Calculated properties

- m-HfO2, N at an interstitial site, charge +2, spin 1/2, about C1 symmetry, nucleus: Hf with 7 O at 2.03 to 2.43 Å, 3.28 Å from the atom with the most spin: HSE06 (remark: the isotropic part lacks core polarization) principal ¹⁷⁷Hf hyperfine value (smallest in size) 8.86 MHz, principal ¹⁷⁷Hf hyperfine value (middle in size) 9.00 MHz, principal ¹⁷⁷Hf hyperfine value (largest in size) 12.5 MHz